Computed values

Calculations on Ni(dmap)2 adsorbed on Ni/Si-terminated NiSi(111) precovered with 7.8 Ni per nm² (1.54 nm² cell, dmap: 1-dimethylamino-2-propoxide) with rev-vdW-DF2 yield a minimum Ni-Ni bond length between adsorbate and surface of 2.41 Å, a closest Ni(ads)–Si(surf) contact of 2.56 Å, a closest O(ads)–Ni(surf) contact of 1.91 Å, a closest O(ads)–Si(surf) contact of 1.78 Å, a C-C bond length of the adsorbed species of 1.52 Å and a longest Ni-O bond length in the adsorbate of 1.95 Å.